CaZrGe$_2$Si$_2$ (No. 44) was studied in GGA-PBEsol, where its computed band gap equals 0.0 eV.
Ge$_3$Si$_3$N$_8$ (No. 174) (+3% isotropic strain within the (0001) plane) was studied in GGA-PBEsol, where its a-axis lattice constant equals 8.068 Å, its lattice parameter c equals 2.961 Å, its crystal density equals 4.120 g/cm³, its average nearest-neighbor distance equals 1.792 Å, its minimum first-shell distance around Ge equals 1.838 Å and its maximum distance from Ge to its first-shell neighbors equals 1.897 Å.
Within MS2, Ge$_2$Ga$_2$Se$_5$ (No. 164) is found to have a DOS within ~0.2 eV of E$_F$ of 0.161 states/eV per atom.
SrNi$_2$As$_2$ (No. 139) was studied in GGA-PBE, where its DOS within ~0.2 eV of E$_F$ equals 0.646 states/eV per atom.